## clean Co(0001), surface Co atom (bonded to 9 Co, and to N of the adsorbate; 0.2 Å above the adsorbate-free surface's top heavy atom; one of 3 alike) beside adsorbed atomic N, coverage 1.19 per nm²
PBEsol ΔSCF on r2SCAN+rVV10 geometries results
remark: its calibration, in a metal, may not carry over; about the mean of a spin-split line
core-level Co 2p3/2 binding energy (from the Fermi level, calibrated to one measured line): 778.38 eV

## the gas-phase ion-pair formation e⁻ + Fe(CO)3(py) → Fe(CO)2(py)⁻ + CO⁺ + e⁻, py: pyridine
ωB97M-V//ωB97X-D3(BJ) results
remark: not checked against measurements; a ground state's spin is unsure; spin-contaminated
thermochemical threshold energy at 0 K: 14.60 eV

## shorted MIM capacitor with a wurtzite AlN(0001) dielectric and Nb(111) electrodes, 8 cation planes thick, bcc Nb strained to fit the film, abrupt single-domain model
PBEsol on r2SCAN+rVV10 geometries results
remark: the same calculation in HSE06 missed its lab check; an electrode reconstructed
electron barrier (interface that the polarization points away from): 2.02 eV
electron barrier (interface that the polarization points toward): 2.21 eV
hole barrier (interface that the polarization points away from): 2.20 eV
hole barrier (interface that the polarization points toward): 2.01 eV

## C-substituted anatase TiO2 (1 C on Ti sites per 16 formula units), stress-free, space group P1, the ideal anatase cell's axes a ≤ b
r2SCAN+rVV10 results
remark: not checked against measurements; the cell is polar, so this may be a frozen ferroelectric's response; includes local shifts around the defects
ionic polarization from formal charges: 16.6 μC/cm²

## water-induced W–N bond breaking at an oxidized tungsten nitride surface under aqueous conditions (cluster model: WO2(OH)-NHWO2OH), 3 further explicit waters, in pure water, hydrolysis
LC-ωPBE-D3(BJ)/SMD//B3LYP-D4 results
remark: this method missed its lab check; includes the metal's uptake of water; the metal may hold too few waters; forms with a further bridge, which can be much lower, were left out
Gibbs energy of the reactant complex relative to the separated reactants (25 °C): -63.6 kJ/mol
Gibbs energy of the transition state relative to the separated reactants (W-N breaks, 25 °C): -33.8 kJ/mol
Gibbs energy of the product complex relative to the separated reactants (25 °C): -110.9 kJ/mol

## H-covered AlN(0001), reaction N2H4(g) + H* → N2H3* + H2(g) (exchange with a surface group; the molecule's H atom bonds to the surface group's H atom, and the rest of the molecule stays on the surface) at a surface Al atom, H on three top atoms in four, 1.00 nm² cell
HSE06-D3(BJ)//r2SCAN+rVV10 results
remark: its k-points omit Γ, so the gap may be too wide
computed gap of the thin slab with its surface states (before the step): 4.84 eV
highest occupied level of the slab (before the step, relative to vacuum): -8.65 eV
lowest unoccupied level of the slab (before the step, relative to vacuum): -3.81 eV
computed gap of the thin slab with its surface states (at the transition state): 5.08 eV

## third transition state in the aqueous cleavage of the Si-Sb bond of SiF3-SbH2 (a cluster model of antimony-doped silicon) by HF2⁻, 3 further explicit waters, etchant at 1 mol/L, associative path; at this point: Si-Sb breaks
B3LYP-D4/C-PCM results
remark: the vibrations don't confirm a saddle
Si-Sb distance (bond to the leaving group): 3.595 Å
magnitude of the imaginary frequency: 26 cm-1

## amorphous phase of In-Ga-Zn-O with 10:1:1 cation stoichiometry, random atom, defect-free
HSE06 ΔSCF on r2SCAN geometries results
remark: not checked against measurements; a learned potential made the glass
core-level O 1s binding-energy shift (relative to its element's mean in the defect-free film, mean over the 14 sites where it's bonded to 3 In): -0.33 eV
core-level O 1s binding-energy shift (relative to its element's mean in the defect-free film, mean over the 7 sites where it's bonded to 3 In and 1 Ga): 0.22 eV
core-level O 1s binding-energy shift (relative to its element's mean in the defect-free film, mean over the 6 sites where it's bonded to 3 In and 1 Zn): 0.23 eV
core-level O 1s binding-energy shift (relative to its element's mean in the defect-free film, mean over the 19 sites where it's bonded to 4 In): 0.09 eV
core-level Zn 2p binding-energy shift (relative to its element's mean in the defect-free film, mean over 14 sites): -0.05 eV
core-level Zn 2p binding-energy shift (relative to its element's mean in the defect-free film, lowest of 14 sites): -0.57 eV

## reaction CH3OH* → CH2OH* + H* on Ru(10-15) precovered with 1.2 DMBD per nm², 1.69 nm² cell, dmbd: 2,3-dimethylbutadiene
rev-vdW-DF2 results
remark: this method missed its lab check on clean surfaces' barriers
activation barrier from the adsorbed reactant: 0.36 eV
reverse activation barrier from the separately adsorbed products: 0.90 eV

## W interstitial in a-LaAlO3, charge +3, mean over cells' lowest sites
r2SCAN meta-GGA results
remark: a learned potential made the glass
Bader charge of W: 1.79 e
net spin moment: 1 μB

## reaction SiOCH3* → CH3O* + Si* on Si-terminated ZrSi2(021) (axes c < a < b)
harmonic transition-state theory on r2SCAN+rVV10//rev-vdW-DF2 results
remark: the same calculation in rev-vdW-DF2 missed its lab check on barriers
log10 of the forward rate constant in s⁻¹ (200 °C): -1.6
log10 of the forward rate constant in s⁻¹ (300 °C): 0.8
log10 of the forward rate constant in s⁻¹ (400 °C): 2.4
log10 of the backward rate constant in s⁻¹ (300 °C, per site at unit coverages): -2.6

## slab of GaN with Si3N4-covered polar faces, N atom (bonded to 4 Ga at 1.86 to 2.01 Å; 3.2 Å from the defect's centre; 6.0 Å into the GaN from the interface at the N face (000-1) of GaN) at an N vacancy (charge +3; 6.0 Å into the GaN from the interface at the N face (000-1) of GaN) in a stack
r2SCAN ΔSCF on HSE06 geometries results
remark: atoms' shifts narrowly missed their lab check; one small model of the interface; a final state kept from drawing electrons into an empty level
core-level N 1s binding-energy shift (relative to the same atom without the defect): 1.14 eV

## amorphous Si2N2O with 1.7 NH2, 3.4 OH and 3.4 NH per nm², etch step (*N)(*O)2Si(NH2) + HF(g) + HF(g) → (*N)(*O)SiF(NH2) + *OH + HF(g) (HF breaking the Si-O back bond, with a second HF as the proton's relay), at the Si that starts bonded to O at 1.63, O at 1.64, N at 1.71 and N at 1.72 Å, whose 1.63 Å bond breaks, 1.18 nm² cell
r2SCAN+rVV10 results
remark: this method missed its lab check on barriers; a higher saddle may lie on the way; its edge-sharing tetrahedra may be unusually reactive; one patch of a glass that a learned potential made; one site of one small amorphous model; the surface is metastable, as it has a lower form
activation barrier (from the adsorbed state): 1.18 eV
transition-state energy (relative to the separated reactants): -0.64 eV
reverse barrier (from the adsorbed products): 0.52 eV

## a-Al2O3/a-SiO2 interface with a nearby oxygen vacancy, 5.2 Å into the amorphous Al2O3 from interface 1, total charge +2, reaction: H in the O vacancy + H on a nearby anion → the vacancy + H2
HISS + transition-state theory with a kT/h prefactor results
remark: one path at one site in one model; an end point may not be fully relaxed; may include a change elsewhere in the stack; not checked against measurements
log10 of the zero-point-corrected forward rate per second (at 125 °C): 6.4
log10 of the zero-point-corrected forward rate per second (at 400 °C): 9.3

## initially clean asymmetric-dimer Ge(100)-p(2×2) with O added to a coverage of 0.8 × 10¹⁴ atoms/cm², recoil ejection of Ge from the surface, kick along the outward normal to the Ge atom, which has 2 Ge-Ge and 1 Ge-O bonds to the surface and lies 0.07 Å below the highest atom, 1.28 nm² cell at 0 K, one trajectory after a recoil of 6.258 eV, the departing fragment being the kicked atoms with any ligands that hung on them, less any that have broken away
r2SCAN molecular dynamics results
rise of the departing fragment (at 163.88 fs): 3.52 Å
rise of the departing fragment (at 208.88 fs): 4.03 Å

## dissociation of adsorbed Al(CH3)2Cl into Al(CH3)2* and Cl* on Al-terminated Al3Ta(110) bearing 3.6 N(CH3)2 per nm², 1.4 nm² cell
optB88-vdW//rev-vdW-DF2 results
remark: the same calculation in rev-vdW-DF2 missed its lab check on clean surfaces' barriers; the layer rearranges into a higher form than its reference, and a lower one may exist
activation barrier from the adsorbed reactant: 0.53 eV
energy of the transition state relative to the gas-phase reactant: -0.19 eV

## clean m-ZrO2(-111), Al atom (bonded to 3 Cl, and to O of the surface) of intact adsorbed AlCl3, coverage 0.75 per nm²
PBEsol ΔSCF on r2SCAN+rVV10 geometries results
remark: not checked against measurements; at best metastable, as a reacted form is lower
core-level Al 2p3/2 binding-energy shift (relative to Al bonded to 3 Cl in gaseous AlCl3): -2.90 eV

## SiH3 adsorbed on Si-terminated C54-TiSi2(111) precovered with 3.9 (Cp) per nm², 1.82 nm² cell
rev-vdW-DF2 results
remark: the surface itself rearranges; the layer has a lower arrangement that the search missed
shortest bond from adsorbate Si to surface Si: 2.36 Å
shortest bond from adsorbate Si to surface Ti: 2.53 Å
shortest bond from adsorbate H to surface Ti: 1.81 Å
longest Si-H bond length within the adsorbate: 1.73 Å

## the reaction Co(CH2CHCH2)(CO)3* → Co(CO)3* + CH2CHCH2* on Si-terminated CoSi2(111) precovered with 6.1 I per nm², 1.49 nm² cell
rev-vdW-DF2 results
remark: this method missed its lab check on clean surfaces' barriers; the barrier may be far too high, as the path may not begin at the reactant's lowest pose; the layer rearranges into a higher form than its reference, and a lower one may exist; the search may have missed a lower arrangement of the layer; a lower path may have been missed
activation barrier from the adsorbed reactant: 1.76 eV
energy of the transition state relative to the gas-phase reactant: 1.32 eV

## ordinary Si-Si bond near the interface between SiO2 and Si(001) (model 2), 1.9 Å into the Si from interface 1, total charge +1, reaction: Si-H-Si → Si-Si + H on a nearby anion
r2SCAN meta-GGA results
remark: one path at one site in one model; the products have a lower arrangement; not checked against measurements
reverse barrier: 0.54 eV
reaction energy (final less initial state): 0.91 eV

## Si0.5Ge0.5(100) with OH on the Si atom and H on the Ge atom of every dimer, alternating sides along the row, band of the antisymmetric Hf-Cl stretch of Cl bonded to Hf (mixed with the motion of the slab's own bonds; 2 modes per cell) at the reacting site after the step O-H* + HfCl4 → O-HfCl3* + HCl, 1.2 nm² cell
DFT (PBEsol) results
remark: not checked against measurements; one random arrangement of the alloy; the product may have lower forms; less sure, as it couples to atoms that were held
infrared intensity (per cell, field normal to the surface): 23 km/mol

## polar Pca2₁ phase of ZrO2 with 12.5 cat.% Ce, (001) film at 0% biaxial strain, one quasi-random Zr28Ce4O64 cell, uniform polarization reversal through the tetragonal structure
HSE06 on r2SCAN+rVV10 geometries results
remark: not checked against measurements
switching barrier: 25.5 meV per formula unit

## amorphous In-Zn oxide (In:Zn = 1:1), 11 O atoms (those within 4 Å of the defect) at interstitial H (charge -1; as H on metal; nearest metals Zn at 1.6 Å, Zn at 1.6 Å, In at 2.9 Å, In at 2.9 Å and In at 3.2 Å)
r2SCAN meta-GGA results
remark: not checked against measurements; a learned potential made the glass; usually not the lowest form at this charge; includes a lasting rearrangement of the glass; without the cell's charged background, about 0.2 eV higher per unit of positive charge
mean initial-state O 1s binding-energy shift (relative to the same atoms without the defect): -0.18 eV

## α-cristobalite SiO2(101) with 4.9 single silanols per nm², band of the O-H stretch of weakly hydrogen-bonded OH bonded to Si (the higher in wavenumber of 2 such; 3 modes per cell) at the reacting site after the step O-SiMe3* + [AlMe2(OiPr)]2 → O-Al2Me3(OiPr)2* + SiMe4 (earlier: SiMe3(NMe2) binds at O-H and loses NMe2 as HNMe2), 1.6 nm² cell
DFT (PBEsol) results
remark: not checked against measurements; the product may have lower forms
infrared intensity (per cell, field normal to the surface): 74 km/mol

## a shorted capacitor of wurtzite Al0.67Sc0.33N (0001) between Ti-ended TiN(111) electrodes, 8 cation planes thick, ordered alloy with zigzag chains of the rarer cation, rock-salt TiN strained to fit the film, abrupt single-domain model, polarized from bottom to top, with one added N atom in the layer of cation plane 6 from the bottom, one per 55 Å², neutral cell, planes counted from the interface that the polarization points away from
r2SCAN+rVV10 results
remark: not checked against measurements; the electrode is strained by up to 5.6%
mean cation Bader charge in cation plane 7: 2.23 e
mean cation Bader charge in cation plane 8: 1.78 e

## amorphous gallium zinc oxide with an atomic Ga:Zn ratio of 1:2, O atom (bonded to 1 Ga and 3 Zn; 2.99 Å from the defect) at interstitial H (charge +1; as a hydroxyl; nearest metals Ga at 2.4 Å, Zn at 2.5 Å, Zn at 2.6 Å, Zn at 2.8 Å and Ga at 2.9 Å)
HSE06 on r2SCAN geometries results
remark: such values missed their lab check; a learned potential made the glass; includes a lasting rearrangement of the glass
quadrupole coupling C_Q of ¹⁷O: -2.30 MHz

## bare Al(111), ordered monolayer of the carboxylic acid C12H24O2 (R-COOH → RCOO* + ½ H2, R = undecyl)
optB88-vdW on rev-vdW-DF2 geometries results
remark: not checked against measurements; a thicker slab binds a little more weakly; a small difference, which magnifies errors
reaction energy per added molecule (on going from 3.63 to 4.15 per nm², negative if favourable): -3.4 eV
reaction energy per added molecule (on going from 4.15 to 4.84 per nm², negative if favourable): -3.1 eV

## La2O3 with an amorphous structure, reaction La-O + CH3OH → La-OCH3 + H-O of one molecule with one La-O bond, at one 2.36 Å bond picked for a low transition state, with the attacked La bonded to 6 O, and the leaving O to 4 La at angles of 98°, 102° and 103° to the bond
r2SCAN+rVV10 results
remark: this method missed its lab check on reaction energies; a learned potential made the glass; other bonds change too; the search is unsure in glasses with a metal; the molecule falls apart with no barrier; the attacked bond doesn't fully break
reaction energy (from the free gas and the empty glass, negative if favourable): -1.03 eV

## theta-alumina (C2/m), Al-site vacancy, on the Al site with 4 O neighbours at a mean 1.77 Å, net spin 3 μB at charge 0 and 2 μB at charge -1
r2SCAN meta-GGA results
remark: the spin is unsure; this method missed its lab check
transition level above valence band (0/-1): 0.46 eV
transition level below conduction band (0/-1): 5.11 eV

## amorphous phase of In-Ga-Zn-O with 5:1:3 cation stoichiometry, O atom (bonded to 1 Ga and 3 Zn; 3.18 Å from the defect) at an O vacancy (charge 0; the missing O was bonded to 2 In and 2 Zn; nearest metals Zn at 1.6 Å, Zn at 1.7 Å, In at 2.0 Å, In at 2.3 Å and Ga at 3.3 Å)
HSE06 on r2SCAN geometries results
remark: such values missed their lab check; a learned potential made the glass; the structure isn't a minimum in HSE06
quadrupole coupling C_Q of ¹⁷O: 3.05 MHz

## 2H-tungsten diselenide (P63/mmc), Mo-P pair (Mo_W–P_Se), 2H polytype, at the measured lattice, charge -1, Cs symmetry, local vibrational mode: the 2nd highest of 4
r2SCAN meta-GGA results
share of the mode's kinetic energy (on the defect's P): 0.83
share of the mode's kinetic energy (on a Mo 2.44 Å from the defect's P): 0.07
share of the mode's kinetic energy (on a W 2.43 Å from the defect's P, the higher in share of 2 such): 0.06
share of the mode's kinetic energy (on a W 2.43 Å from the defect's P, the lower in share of 2 such): 0.02
angle of the motion from the c axis (for the defect's P): 88 degrees

## amorphous indium zinc oxide with an atomic In:Zn ratio of 2:1, Zn atom (bonded to 4 O; 3.74 Å from the defect) at interstitial H (charge -1; as a hydroxyl; nearest metals Zn at 2.5 Å, In at 2.5 Å, Zn at 2.5 Å, In at 2.9 Å and Zn at 3.1 Å)
HSE06 on r2SCAN geometries results
remark: such values missed their lab check; a learned potential made the glass; it may ionize in a larger cell; metals trap two of the electrons, and in HSE06 such forms are almost never as stable as charge +1
quadrupole coupling C_Q of ⁶⁷Zn: 18.6 MHz